DFT results

1. amorphous SiO2 with 4.1 OH per nm², Cl atom (in Cl2HOSi; bonded to Si; one of 2 alike) of the adsorbed product of the step O-SiCl3* + H2O → O-SiCl2(OH)* + HCl (earlier: SiCl4 binds at O-H and loses Cl as HCl), coverage 0.69 per nm²: r2SCAN ΔSCF on r2SCAN+rVV10 geometries (remark: not checked against measurements; one small patch, and a learned potential made the glass; the surface is metastable, as it has a lower form; the product may have lower forms) core-level Cl 2p3/2 binding-energy shift (relative to Cl bonded to Si in gaseous SiCl4) -0.80 eV, initial-state part of the Cl 2p3/2 shift (relative to Cl bonded to Si in gaseous SiCl4) -0.40 eV, final-state (screening) part of the Cl 2p3/2 shift (relative to Cl bonded to Si in gaseous SiCl4) -0.40 eV
2. InGaZnO4 (amorphous, bare surface), Cl atom (bonded to Si, and to Zn of the surface) of intact adsorbed SiMe3Cl, coverage = 0.86/nm2: PBEsol ΔSCF on r2SCAN+rVV10 geometries (remark: not checked against measurements; one small patch, and a learned potential made the glass; at best metastable, as a reacted form is lower) core-level Cl 2p3/2 binding-energy shift (relative to Cl bonded to Si in gaseous SiMe3Cl) 0.74 eV
3. (2×2) phase of fcc-site O on Ir(111) at 1/4 ML coverage, Cl atom (in Cl5W; bonded to W; Cl-W 2.32 Å) of reacted WCl6 (split into Cl5W (on Ir and O) and Cl (on Ir)), coverage = 0.98/nm2: r2SCAN ΔSCF on r2SCAN+rVV10 geometries (remark: not checked against measurements; other products may be lower) core-level Cl 2p3/2 binding-energy shift (relative to Cl bonded to W in gaseous WCl6, after adding the adsorbate-free surface's work function) -2.29 eV, initial-state part of the Cl 2p3/2 shift (relative to Cl bonded to W in gaseous WCl6, after adding the adsorbate-free surface's work function) -0.58 eV, final-state (screening) part of the Cl 2p3/2 shift (relative to Cl bonded to W in gaseous WCl6, after adding the adsorbate-free surface's work function) -1.71 eV
4. pristine anatase TiO2(101), Cl atom (bonded to 2 Ti of the surface) of the adsorbed product of the step MoO2Cl* → MoO2* + Cl* (earlier: MoO2Cl2 dissociates at its bond to Cl), coverage = 0.86/nm2: PBEsol ΔSCF on r2SCAN+rVV10 geometries (remark: not checked against measurements; the product may have lower forms) core-level Cl 2p3/2 binding-energy shift (relative to Cl bonded to Mo in gaseous MoO2Cl2) -2.66 eV
5. bare α-Al2O3(0001), Cl atom (bonded to Mo; one of 2 alike) of intact adsorbed MoOCl4, coverage 0.73 per nm²: HSE06 ΔSCF on r2SCAN+rVV10 geometries (remark: not checked against measurements; partly dissociated, with a bond stretched by over 18%; a bond of the surface opens; less sure, as electrons probably drifted into a level that the hole pulls down; a charge-transfer final state, so the main line may lie higher) core-level Cl 2p3/2 binding-energy shift (relative to Cl bonded to Mo in gaseous MoOCl4) -1.45 eV
6. bare RuAl (110) substrate, Cl atom (bonded to Al and 2 Ru of the surface; one of 2 alike) of reacted SiCl4 (split into Cl2Si (on Ru) and 2 × Cl (on Al and Ru)), coverage = 1.00/nm2: r2SCAN ΔSCF on r2SCAN+rVV10 geometries (remark: not checked against measurements; other products may be lower) core-level Cl 2p3/2 binding-energy shift (relative to Cl bonded to Si in gaseous SiCl4, after adding the adsorbate-free surface's work function) -3.11 eV, initial-state part of the Cl 2p3/2 shift (relative to Cl bonded to Si in gaseous SiCl4, after adding the adsorbate-free surface's work function) 0.15 eV, final-state (screening) part of the Cl 2p3/2 shift (relative to Cl bonded to Si in gaseous SiCl4, after adding the adsorbate-free surface's work function) -3.26 eV
7. hydroxylated m-HfO2(-111) slab with 2.3 singly coordinated and 2.3 bridge-bonded OH groups per nm² of surface, Cl atom (in Cl3Hf; bonded to Hf, and to Hf of the surface; Cl-Hf 2.58 Å, Cl-surface Hf 2.73 Å) of the adsorbed product of the step O-H* + HfCl4 → O-HfCl3* + HCl, coverage = 0.76/nm2: r2SCAN ΔSCF on r2SCAN+rVV10 geometries (remark: not checked against measurements; the product may have lower forms) core-level Cl 2p3/2 binding-energy shift (relative to Cl bonded to Hf in gaseous HfCl4) -2.55 eV, initial-state part of the Cl 2p3/2 shift (relative to Cl bonded to Hf in gaseous HfCl4) -1.34 eV, final-state (screening) part of the Cl 2p3/2 shift (relative to Cl bonded to Hf in gaseous HfCl4) -1.21 eV
8. bare Ge(100), with buckled dimers (p(2×2)), Cl atom (bonded to Ge of the surface; one of 2 alike) of reacted Cl2 (split into 2 × Cl (on Ge)), coverage 0.78 per nm²: PBEsol ΔSCF on r2SCAN+rVV10 geometries (remark: not checked against measurements; other products may be lower) core-level Cl 2p3/2 binding-energy shift (relative to Cl bonded to Cl in gaseous Cl2) -4.84 eV
9. Ru(0001) slab with an ordered (2×2) overlayer of O adatoms in threefold hcp positions (¼ monolayer), Cl atom (in Cl3Hf; bonded to Hf, and to Ru of the surface; one of 2 alike) of the adsorbed product of the step HfCl4 → HfCl3* + Cl*, coverage = 0.99/nm2: PBEsol ΔSCF on r2SCAN+rVV10 geometries (remark: not checked against measurements; the product may have lower forms) core-level Cl 2p3/2 binding-energy shift (relative to Cl bonded to Hf in gaseous HfCl4, after adding the adsorbate-free surface's work function) -2.27 eV
10. Si(100)-(2×1), with one OH and one H on each dimer, and every OH on the same side of the row, Cl atom (in Cl2MoO2; bonded to Mo; accepting an H bond from O; one of 2 alike) of reacted MoO2Cl2 (inserted into a surface Si-Si bond), coverage 0.85 per nm²: HSE06 ΔSCF on r2SCAN+rVV10 geometries (remark: not checked against measurements; other products may be lower; less sure, as electrons probably drifted into a level that the hole pulls down) core-level Cl 2p3/2 binding-energy shift (relative to Cl bonded to Mo in gaseous MoO2Cl2) -3.54 eV
11. bare Cu(111), Cl atom (in CH3Cl2Si; bonded to Si, and to Cu of the surface) of reacted SiMeCl3 (split into CH3Cl2Si (on Cu) and Cl (on Cu)), coverage 1.14 per nm²: RPBE ΔSCF on r2SCAN+rVV10 geometries (remark: not checked against measurements; other products may be lower) core-level Cl 2p3/2 binding-energy shift (relative to Cl bonded to Si in gaseous SiMeCl3, after adding the adsorbate-free surface's work function) -2.58 eV
12. bare NiSi(010), in the setting Pnma, whose b is the shortest axis, Cl atom (bonded to Si of the surface) of reacted SiCl2 (split into ClSi (on Ni and Si) and Cl (on Si)), coverage 0.89 per nm²: r2SCAN ΔSCF on r2SCAN+rVV10 geometries (remark: not checked against measurements; the thin slab distorts; the surface is metastable, as it has a lower form; other products may be lower) core-level Cl 2p3/2 binding-energy shift (relative to Cl bonded to Si in gaseous SiCl2, after adding the adsorbate-free surface's work function) -2.82 eV, initial-state part of the Cl 2p3/2 shift (relative to Cl bonded to Si in gaseous SiCl2, after adding the adsorbate-free surface's work function) -0.33 eV, final-state (screening) part of the Cl 2p3/2 shift (relative to Cl bonded to Si in gaseous SiCl2, after adding the adsorbate-free surface's work function) -2.49 eV